Simulation summary

amorphous La$_{2}$Si$_{2}$O$_{7}$ network, reaction La-O + NH3 → La-NH2 + H-O of one molecule with one La-O bond, at one 2.16 Å bond picked for a low transition state and for a low product, with the attacked La bonded to 6 O, and the leaving O to 3 La at angles of 127° and 138° to the bond, with the molecule beside it, before it reacts / r²SCAN+rVV10 (remark: a learned potential made the glass) / interatomic distance from the attacked La center to the leaving-group O: 2.18 Å / La···N separation of the attacked centre and the guest molecule's N: 2.67 Å / distance d(N–H) between the molecule's N and the H being transferred: 1.03 Å / interatomic distance between the departing O and the migrating H: 2.97 Å